Computed values

According to LAK on r2SCAN geometries, a Zn atom (bonded to 4 O; 2.16 Å from the defect) at an O vacancy (charge 0; the missing O was bonded to 1 In, 1 Ga and 1 Zn; nearest metals Zn at 2.2 Å, In at 2.2 Å, Ga at 2.6 Å, Zn at 3.2 Å and Zn at 3.3 Å) in amorphous InGaZnO4 with a low mass density of 5.53 g cm⁻³ (remark: such values missed their lab check; a learned potential made the glass; it may ionize in a larger cell) has a ⁶⁷Zn quadrupole coupling constant (C_Q) of -33.1 MHz.